DFT results

Task: estimate the EAM (force field) result for Pd$_{4}$Au$_{5}$ (space group C2/m).
Answer: volume 16.0 Å^3/atom

Task: estimate the SevenNet-0+D3(BJ) (machine-learned potential) result for mercury indium sulfide (space group I$\bar{4}$).
Answer: lowest zone-center optical phonon frequency (negative if imaginary) 48.36 cm^-1

Task: estimate the DFT-r2SCAN result for Ti3IrPd2Ge2Si (space group Amm2).
Answer: D(E) averaged from about 0.2 eV below to about 0.2 eV above E$_{F}$ 0.712 states/eV per atom

Q: What does SCAN give for WRh$_{2}$Al (space group P4/mmm) (ε$_{biax}$ = +2% in the (100) plane, all other strains zero)?
A: The D(E) averaged from about 0.2 eV below to about 0.2 eV above E$_{F}$ is 0.271 states/eV per atom, the average band velocity magnitude at E$_{F}$ is 6.802 10⁵ m/s and the mean in-plane stress (negative in compression) is 11.63 GPa.

Q: What does DFT-PBEsol give for ZnSe (space group Fm-3m)?
A: The D(E) averaged from about 0.2 eV below to about 0.2 eV above E$_{F}$ is 0.341 states/eV per atom and the average band velocity magnitude at E$_{F}$ is 5.051 10⁵ m/s.

Task: estimate the HSE06@PBE result for CdZn$_{2}$O$_{3}$ (space group I$\bar{4}$m2) (cell parameters taken from MgZn$_{2}$O$_{3}$).
Answer: theoretical E$_{g}$ (direct) 1.755 eV

Task: estimate the sX-LDA result for Ag3PO4 (space group P-43n).
Answer: theoretical E$_{gap}$ 1.85 eV

Q: What does DFT-PBEsol give for CaCo$_{2}$Ge$_{2}$ (space group I4/mmm) (cell parameters taken from GdCo$_{2}$Ge$_{2}$)?
A: The D(E) averaged from about 0.4 eV below to about 0.4 eV above E$_{F}$ is 0.551 states/eV per atom.

Task: estimate the MACE-MPA-0 (machine-learned potential) result for Sr$_{2}$ZrBiO$_{6}$ (space group P2$_{1}$/c).
Answer: Hill-averaged shear modulus G$_{H}$ 61.87 GPa, aggregate Young's modulus Y (VRH) 159.0 GPa, Poisson's ratio ν$_{H}$ in the Hill approximation 0.285, longitudinal sound velocity v$_{l}$ (polycrystalline) 5.743 km s⁻¹, shear sound speed (polycrystalline) 3.148 km s⁻¹ and Debye characteristic temperature from elastic data 421.8 K

Q: What does GFN1-xTB (tight binding) give for SnSi$_{3}$CGe$_{3}$ (space group P3m1)?
A: The elastic stiffness c33 is 138.3 GPa, the elastic stiffness c44 is 27.57 GPa, the Poisson's ratio ν$_{H}$ in the Hill approximation is 0.328, the H$_{V}$ (empirical estimate) is 4.961 GPa, the longitudinal sound velocity v$_{l}$ (polycrystalline) is 5.448 km s⁻¹ and the shear sound speed (polycrystalline) is 2.756 km s⁻¹.

Q: What does rev-vdW-DF2 give for InGaO$_{3}$ (space group Cmc2$_{1}$) ((010) biaxial strain, ε = +1%)?
A: The m$_{h}$* (harmonic average over directions) is 1.540 m_e, the strain energy is 1.773 meV per atom and the mean in-plane stress (negative in compression) is 2.315 GPa.

Task: estimate the DFT (LDA) result for Ti$_{2}$FeIrCo$_{2}$Al$_{2}$ (space group P$\bar{4}$m2).
Answer: total magnetic moment per atom 0.00 μB per atom